{"formula": "monolayer of MoS2, then modified (S replaced by 2 O: 2.9 per nm²)", "case": "recoil ejection of SO2 from the surface, kick along the outward normal to the group SO2 as a whole with ligands that it shared with its neighbours, which has 1 S-O and 1 O-Mo bonds to the surface and whose S lies 0.87 Å below the highest atom, 1.40 nm² cell at 0 K", "xc": "r2SCAN molecular dynamics", "remark": "not checked against measurements; may be off, as the trajectory didn't conserve energy well", "kinetic energy left in the outward centre-of-mass motion of SO2 once free of the surface, estimated for a recoil of 2.577 eV [eV]": 0.31}